| crystal | symmetry | system | theory | remark | result |
|---|---|---|---|---|---|
| BaCoO3 | R-3m | neutral Co vacancy (site 2 of 2), 30-atom cell, from the pure elements | r2SCAN meta-GGA | - | energy of formation 4.60 eV |
| Ni8CoFe | P4/m, #83 | - | HSE06 hybrid DFT | - | volume per atom 11.3 Å³/atom |
| Ba4N2HBr | R-3m | (11-20) surface, 10.0 Å film | r2SCAN meta-GGA | - | CBM depth below vacuum 1.07 eV |
| YGeS | I4/mmm, #139 | Si at the Ge position (Si_Ge), substitution level 1/10 | r2SCAN meta-GGA | - | energy of substitution 0.24 eV |
| Bi2Mg2RbCs | P4mm, #99 | neutral vacancy on the Bi sublattice (V_Bi) (site 1 of 2), supercell size: 24 atoms, reference: pure elements | r2SCAN meta-GGA | - | energy of formation 3.37 eV |
| potassium hexachlorotechnetate | - | (111)-oriented film, ~11 Å thick, outermost K replaced by Ag | GGA-PBEsol | - | mean distance to the closest neighbouring atom 2.449 angstrom; vertical height h between the lowest and highest atoms 8.333 angstrom; nearest-neighbor distance between a substituted site and the rest of the film 2.556 angstrom |
| Au2Pd6Pt | C2/m, #12 | - | r2SCAN meta-GGA | - | volume per atom 15.5 Å³/atom |
| V3S2 | I4/mmm, #139 | - | rVV10 | - | B0 77 GPa |
| ZrHfS4 | C2/m, #12 | - | r2SCAN+D3(BJ) | - | volume per atom 22.5 Å³/atom |
| HgZnCd4S3Te3 | Cm, #8 | - | r2SCAN meta-GGA | - | formation energy per atom -0.55 eV atom⁻¹ |
| SrIr5Zn7 | C2 | - | HISS | - | electronic DOS in a window of about ±0.4 eV centered on the Fermi energy 0.333 states/eV per atom |
| Ni12Hf2Si7 | P-3, #147 | Ga at the Si position (Ga_Si) (6-fold site), substitution level 1/14 | HSE06 hybrid DFT | doubtful: the average over energy may be far from the value at the Fermi level itself, and can even change the other way | electronic DOS in a window of about ±0.4 eV centered on the Fermi energy 0.321 states/eV per atom |